When ThPt15In2Sn2 (R-3m) is calculated with r2SCAN, the density is 17.97 g/cm³, the energy above competing phases is 30 meV/atom, the cohesive energy is 5.67 eV/atom and the states at Fermi level is 0.49 per eV per atom.
When AcTa7O19 (P1) is calculated with HSE06, the net magnetic moment is 0.00 μB per atom.
When AlGaCu₂Se₄ (P222₁) is calculated with r2SCAN, the net magnetic moment is 0.00 μB per atom.
We ran r2SCAN on BiAsO3 (P21) and found that its electronic permittivity is 4.91.